PBEsol ΔSCF on HSE06 geometries gives an O atom (bonded to 1 H at 0.97 Å, 1 Si at 1.74 Å and 1 Al at 1.82 Å; bonded to the added H; 1.2 Å into the amorphous SiO2 from the interface) at interstitial H (charge +1; 1.9 Å into the amorphous SiO2 from the interface) in a stack of all-amorphous Al$_{2}$O$_{3}$-on-SiO$_{2}$ stack (remark: atoms' shifts narrowly missed their lab check; one small model of the interface; includes this model's interface dipole) an O 1s core-level shift with respect to the mean binding energy in the interior of a-Al$_{2}$O$_{3}$ without the defect of 3.83 eV, an O 1s initial-state shift with respect to the average binding energy in the interior of the amorphous Al$_{2}$O$_{3}$ without the defect of 3.05 eV and a final-state shift ΔE$_{FS}$(O 1s) vs. the mean line inside a-Al$_{2}$O$_{3}$ without the defect of 0.78 eV.
HSE06 ΔSCF on r²SCAN geometries gives a Zn substitutional on Si in orthorhombic Si$_{2}$N$_{2}$O in Cmc2$_{1}$, No. 36 (charge -2, atom: O with 1 Si at 1.56 Å and 1 Zn at 1.88 Å, 1.9 Å from the defect) (remark: such values missed their lab check) an O 1s core-level binding energy shift from the defect-free crystal of -3.49 eV.
HSE06 ΔSCF on r²SCAN geometries gives interstitial O in rutile SnO$_{2}$ (charge 0, atom: O with 1 O at 1.50 Å and 2 Sn at 2.04 to 2.20 Å, part of the defect) (remark: such values missed their lab check) an O 1s core-level binding energy shift from the defect-free crystal of 1.66 eV.
r²SCAN ΔSCF gives an O atom (neighbours Zn at 1.97 Å (which has 4 O), In at 2.13 Å (5 O), In at 2.22 Å (4 O), In at 2.35 Å (6 O); 2.66 Å from the defect) at an O vacancy (charge 0; the missing O was bonded to 3 In and 1 Ga; nearest metals In at 2.0 Å, In at 2.1 Å, In at 2.3 Å, Ga at 2.6 Å and In at 3.5 Å) in amorphous In-Ga-Zn-O (In:Ga:Zn = 5:1:3) (remark: not checked against measurements; a learned potential made the glass; it may ionize in a larger cell) a XPS chemical shift ΔE$_{b}$ of the O 1s level relative to its mean in the defect-free film of -0.13 eV.
r²SCAN ΔSCF gives an O atom (neighbours Ga at 1.82 Å (which has 4 O), Zn at 1.95 Å (4 O), Zn at 1.99 Å (4 O); 2.77 Å from the defect) at an O vacancy (charge +2; the missing O was bonded to 1 In, 2 Ga and 1 Zn; nearest metals Zn at 2.3 Å, In at 2.6 Å, Ga at 2.8 Å, Ga at 2.9 Å and Ga at 3.1 Å) in amorphous In-Ga-Zn-O (In:Ga:Zn = 1:3:6) (remark: not checked against measurements; a learned potential made the glass; without the cell's charged background, about 0.2 eV higher per unit of positive charge) a XPS chemical shift ΔE$_{b}$ of the O 1s level relative to its mean in the defect-free film of 0.15 eV.
r²SCAN ΔSCF gives an O atom (neighbours Zn at 2.02 Å (which has 4 O), In at 2.08 Å (5 O), In at 2.12 Å (5 O), In at 2.32 Å (6 O); 2.94 Å from the defect) at an O vacancy holding one H (charge +1; as H on metal; the missing O was bonded to 4 In; nearest metals In at 2.1 Å, In at 2.2 Å, In at 2.8 Å, Zn at 3.2 Å and In at 3.2 Å) in a-In-Zn-O (cation ratio In:Zn = 1:1) (remark: not checked against measurements; a learned potential made the glass; includes a lasting rearrangement of the glass; without the cell's charged background, about 0.2 eV higher per unit of positive charge) a XPS chemical shift ΔE$_{b}$ of the O 1s level relative to its mean in the defect-free film of 0.19 eV.
r²SCAN ΔSCF predicts that an O atom (neighbours Ga at 1.92 Å (which has 5 O), Ga at 2.05 Å (5 O), In at 2.40 Å (7 O), In at 2.44 Å (6 O)) in amorphous In-Ga-Zn-O (In:Ga:Zn = 2:1:2) (defect-free, quenched sample 1) (remark: not checked against measurements; a learned potential made the glass) has a XPS chemical shift ΔE$_{b}$ of the O 1s level relative to its mean in the defect-free film of -0.44 eV.
HSE06 ΔSCF gives an O atom (bonded to 2 Hf at 1.92 to 1.95 Å with an angle of 159°; 2.7 Å from the defect's centre; 0.7 Å into the monoclinic HfO2 from the interface) at an O vacancy with added 2 H (charge 0; 1.2 Å into the monoclinic HfO2 from the interface) in a stack of (001)-oriented monoclinic HfO$_{2}$ on amorphous SiO$_{2}$ (remark: atoms' shifts narrowly missed their lab check; one small model of the interface) a XPS binding-energy shift of O 1s from the same atom's defect-free value of 0.19 eV.
HSE06 ΔSCF on r²SCAN geometries gives the O atom (of those within 4 Å) whose 1s level changes most at an O vacancy (charge +2) in a-InGaZnO$_{4}$ (cooling rate 3 K/ps) (remark: not checked against measurements; a learned potential made the glass; without the cell's charged background, about 0.2 eV higher per unit of positive charge; some sites aren't minima in HSE06; some sites include a lasting rearrangement of the glass) a mean O 1s binding energy of 28 sites minus that of all O atoms in the defect-free film of 0.38 eV, a shift in O 1s core-electron binding energy (ΔCEBE) from the O average of the film without defects, minimum of 28 sites of -0.39 eV, a highest O 1s core-level shift among 28 sites, relative to the mean O 1s binding energy of the defect-free film of 1.16 eV, a mean O 1s binding-energy shift of the 3 sites coordinated by 2 In and 2 Ga, referenced to the mean for O in the defect-free film of 0.50 eV, a ΔE$_{B}$(O 1s) relative to the O average in the defect-free film (mean of the 3 sites coordinated to 2 In, 1 Ga and 1 Zn) of 0.30 eV and a ΔE$_{B}$(O 1s) relative to the O average in the defect-free film (mean of the 3 sites coordinated to 1 In, 2 Ga and 1 Zn) of 0.78 eV.
HSE06 ΔSCF on r²SCAN geometries gives interstitial O in alpha-Al2O3 in R-3c (charge 0, atom: O with 4 Al at 1.84 to 2.05 Å, 3.2 Å from the defect) (remark: such values missed their lab check) an O 1s core-level binding energy shift from the defect-free crystal of -0.18 eV.
HSE06 ΔSCF gives an O atom (bonded to 1 H at 0.97 Å and 2 Si at 1.74 to 1.87 Å; bonded to the added H; 1.0 Å into the amorphous SiO2 from the interface) at interstitial H (charge +1; 1.2 Å into the amorphous SiO2 from the interface) in a stack of SiO2 on Si(110) (remark: atoms' shifts narrowly missed their lab check; one small model of the interface) an O 1s core-level shift with respect to the mean binding energy in the interior of a-SiO$_{2}$ without the defect of 2.45 eV.
HSE06 ΔSCF on r²SCAN geometries predicts that an O atom (neighbours In at 2.09 Å (which has 5 O), In at 2.12 Å (4 O), In at 2.18 Å (6 O), In at 2.53 Å (6 O); 2.87 Å from the defect) at interstitial H (charge -1; as H on metal; nearest metals In at 1.7 Å, Zn at 2.3 Å, Ga at 3.0 Å, In at 3.4 Å and In at 3.4 Å) in amorphous In-Ga-Zn oxide (In:Ga:Zn = 2:1:1) (remark: not checked against measurements; a learned potential made the glass; usually not the lowest form at this charge; without the cell's charged background, about 0.2 eV higher per unit of positive charge) has a XPS chemical shift ΔE$_{b}$ of the O 1s level relative to its mean in the defect-free film of -0.82 eV.
HSE06 ΔSCF gives an O atom (bonded to 3 Al at 1.79 to 1.82 Å; 5.3 Å into the amorphous Al2O3 from the interface) in a stack of all-amorphous Al$_{2}$O$_{3}$-on-In$_{3}$GaZn$_{2}$O$_{8}$ stack (remark: atoms' shifts narrowly missed their lab check; one small model of the interface; includes this model's interface dipole) an E$_{B}$ − ⟨E$_{B}$⟩ for O 1s (average taken inside the amorphous In$_{3}$GaZn$_{2}$O$_{8}$) of 0.95 eV.
r²SCAN ΔSCF on r²SCAN+rVV10 geometries gives an O atom (bonded to C and Hf, and to Si of the surface) of intact adsorbed Hf(OMe)4 on amorphous SiO2 with 4.1 Si-CH3 per nm² (coverage 0.69 per nm²) (remark: not checked against measurements; one small patch, and a learned potential made the glass) a ΔBE(O 1s) vs. O bonded to C and Hf in Hf(OMe)4(g) of 0.91 eV, an initial-state part of the O 1s shift (relative to O bonded to C and Hf in gaseous Hf(OMe)4) of 1.67 eV and a final-state (screening) part of the O 1s shift (relative to O bonded to C and Hf in gaseous Hf(OMe)4) of -0.76 eV.
r²SCAN ΔSCF gives an O atom (neighbours Ga at 1.82 Å (which has 4 O), Ga at 1.83 Å (4 O), Zn at 1.97 Å (4 O)) in amorphous In-Ga-Zn oxide (In:Ga:Zn = 1:3:2) (defect-free, quenched sample 5) (remark: not checked against measurements; a learned potential made the glass) a XPS chemical shift ΔE$_{b}$ of the O 1s level relative to its mean in the defect-free film of 0.34 eV.
LAK ΔSCF on r²SCAN geometries gives an O atom (of a hydroxyl; neighbours Ga at 1.89 Å (which has 4 O), Zn at 2.15 Å (5 O); H at 0.967 Å; 0.97 Å from the defect) at interstitial H (charge +1; as a hydroxyl; nearest metals Ga at 2.3 Å, Zn at 2.6 Å, Ga at 2.9 Å, In at 3.1 Å and Ga at 3.2 Å) in amorphous In-Ga-Zn oxide (In:Ga:Zn = 2:2:1) (remark: a learned potential made the glass; includes a lasting rearrangement of the glass; without the cell's charged background, about 0.2 eV higher per unit of positive charge) a XPS chemical shift ΔE$_{b}$ of the O 1s level relative to its mean in the defect-free film of 1.87 eV.
PBEsol ΔSCF on HSE06 geometries predicts that an O atom (bonded to 1 Si at 1.64 Å and 2 Hf at 2.09 to 2.31 Å; 1.0 Å into the amorphous HfSiO4 from the interface) in a stack of HfSiO$_{4}$ layer on the (001) surface of silicon (remark: atoms' shifts narrowly missed their lab check; one small model of the interface) has an E$_{B}$ − ⟨E$_{B}$⟩ for O 1s (average taken inside the amorphous HfSiO$_{4}$) of -0.14 eV, a ΔE$_{B}$(O 1s, initial state) relative to the amorphous HfSiO$_{4}$ interior mean of 0.46 eV and a core-hole screening contribution to the O 1s shift with respect to the average line in the interior of the amorphous HfSiO$_{4}$ of -0.60 eV.
r²SCAN ΔSCF on HSE06 geometries predicts that an O atom (bonded to 1 Zn at 1.93 Å, 1 In at 2.08 Å and 1 Hf at 2.13 Å; 1.5 Å into the amorphous InGaZnO4 from the interface) in a stack of all-amorphous HfO$_{2}$-on-InGaZnO$_{4}$ stack (remark: atoms' shifts narrowly missed their lab check; one small model of the interface) has an E$_{B}$ − ⟨E$_{B}$⟩ for O 1s (average taken inside the amorphous InGaZnO$_{4}$) of -0.93 eV.
PBEsol ΔSCF on r²SCAN geometries gives a Si substitutional on La in hexagonal La$_{2}$O$_{3}$ in P$\bar{3}$m1, No. 164 (charge +1, atom: O with 1 Si at 1.65 Å and 3 La at 2.66 to 2.81 Å, 1.6 Å from the defect) (remark: such values missed their lab check) an O 1s binding energy shift with respect to the corresponding site in the pristine bulk of 1.05 eV and an O 1s core-level binding energy shift relative to the average over O sites in the perfect crystal of 1.17 eV.
PBEsol ΔSCF on r²SCAN geometries gives an O atom (bonded to 1 Si at 1.66 Å and 2 Hf at 2.23 to 2.27 Å; bonded to the added Si; 2.0 Å into the amorphous HfO2 from the electrode's outer plane) at Si on Ti's site (0.9 Å outside the electrode's outer plane) in a stack of amorphous HfO2 between TiN(001) electrodes with 5.2 more O per nm² (remark: atoms' shifts narrowly missed their lab check; one small model of the interface; the stack has a lower, rebuilt form; includes a wider rearrangement of the stack; atoms move off their sites) a XPS binding-energy shift of O 1s from the same atom's defect-free value of 1.10 eV, an O 1s initial-state shift referenced to the same atom without the defect of 0.19 eV and a final-state component of the O 1s CLS vs. the same atom in the defect-free cell of 0.91 eV.
LAK ΔSCF on r²SCAN geometries predicts that an O atom (bonded to 3 Al at 1.72 to 1.82 Å; 2.4 Å from the defect's centre; 3.5 Å into the amorphous Al2O3 from the electrode's outer plane) at an O vacancy (3.9 Å into the amorphous Al2O3 from the electrode's outer plane) in a stack of Mo(110)/a-Al$_{2}$O$_{3}$/Mo(110) stack with 6.2 extra O atoms per nm² (remark: atoms' shifts narrowly missed their lab check; one small model of the interface; the stack has a lower, rebuilt form; includes a wider rearrangement of the stack) has a XPS binding-energy shift of O 1s from the same atom's defect-free value of 0.97 eV.
HSE06 ΔSCF on r²SCAN+rVV10 geometries predicts that an O atom (bonded to C) of intact adsorbed tricarbonyl(2,3-dimethylbutadiene)ruthenium on monoclinic HfO$_{2}$($\bar{1}$11) hydroxylated to 2.3 bridged and 2.3 terminal OH groups/nm² (coverage 0.76 per nm²) (remark: not checked against measurements) has a core-level O 1s binding-energy shift (relative to O bonded to C in gaseous Ru(dmbd)(CO)3) of 0.14 eV.
HSE06 ΔSCF predicts that an O atom (bonded to 1 Al at 1.74 Å and 2 Hf at 1.99 to 2.76 Å; 3.2 Å from the defect's centre; 1.3 Å into the amorphous Al2O3 from the interface) at an O vacancy (charge -2; 0.5 Å into the amorphous Al2O3 from the interface) in a stack of all-amorphous HfO$_{2}$-on-Al$_{2}$O$_{3}$ stack (remark: atoms' shifts narrowly missed their lab check; one small model of the interface) has a XPS binding-energy shift of O 1s from the same atom's defect-free value of -0.69 eV.
r²SCAN ΔSCF predicts that an O atom (neighbours In at 2.11 Å (which has 4 O), In at 2.11 Å (6 O), In at 2.12 Å (6 O); 2.83 Å from the defect) at an O vacancy holding one H (charge -1; as H on metal; the missing O was bonded to 2 In and 1 Ga; nearest metals In at 1.8 Å, In at 2.1 Å, Ga at 2.1 Å, In at 3.7 Å and Ga at 3.7 Å) in a-In-Ga-O (cation ratio In:Ga = 1:1) (remark: not checked against measurements; a learned potential made the glass; metals trap two of the electrons, and in HSE06 such forms are almost never as stable as charge +1; without the cell's charged background, about 0.2 eV higher per unit of positive charge) has a XPS chemical shift ΔE$_{b}$ of the O 1s level relative to its mean in the defect-free film of -0.91 eV.